Simulation summary

r2SCAN+rVV10//rev-vdW-DF2 gives the H-transfer step from adsorbed Mo(OH)F4 to the Mo(110) surface, Mo(OH)F4* → MoOF4* + H* (remark: the same calculation in rev-vdW-DF2 missed its lab check) an activation barrier from the adsorbed reactant of 1.07 eV.
rev-vdW-DF2 predicts that CCHC(O)CHCCHC* dissociation into CCHCCHCO* and CHC* on Ru(0001) (remark: this method missed its lab check) has an activation barrier from the adsorbed reactant of 1.15 eV.